Simulation summary

According to transition-state theory on r2SCAN+rVV10 (no better than guessing on published processes), the initial uptake of methoxo(methyl)bis(methylcyclopentadienyl)hafnium with no inhibitor on bare Cu(111) versus hydroxylated monoclinic ZrO2(-111), with 4.5 bridging OH per nm² (precursor at 10 Pa) (remark: this method missed its lab check on sticking probabilities; first steps on ideal surfaces, not a film's selectivity; the limits are for a further step that takes 1 s or no time; this approach missed its lab check on selectivity; uptake on Cu(111) may be too high) has a lower limit of log10 of the uptake-rate ratio Cu(111)/ZrO2 at 150 °C of -5.3, a lower limit of log10 of the uptake-rate ratio Cu(111)/ZrO2 at 250 °C of -5.9, a lower limit of log10 of the uptake-rate ratio Cu(111)/ZrO2 at 350 °C of -5.7, an upper limit of log10 of the uptake rate on Cu(111) over that on ZrO2 at 150 °C of -0.1, an upper limit of log10 of the uptake rate on Cu(111) over that on ZrO2 at 250 °C of -0.9 and an upper limit of log10 of the uptake rate on Cu(111) over that on ZrO2 at 350 °C of -1.5.